r2SCAN gives O_i near the a-SiO2/a-InGaZnO4 interface (on the a-InGaZnO4 side, 3.7 Å from interface 1, bonds: 1 O at charge +2, 2 Ga and 1 In at charge -2) (remark: one site in one model; one charge is only metastable; the glass itself may hold the carrier; includes a wider rearrangement of the stack; the defect moves or rebonds away from this site; not converged with the cell's size; its depth differs with its charge; the same calculation in HSE06 missed its lab check) an ε(+2/0) − E_VBM, a-InGaZnO4 of -0.10 eV. HSE06 predicts that an O vacancy with added Se near the interface of amorphous Al2O3 on amorphous InGaZnO4 (0.2 Å into the amorphous InGaZnO4 from interface 1) (remark: one site in one model; the passivant doesn't stay bonded at the defect; includes a wider rearrangement of the stack; an unsure charge correction; its depth differs with its charge; this method missed its lab check) has an ε(+6/+4) − E_VBM, a-InGaZnO4 of 1.18 eV.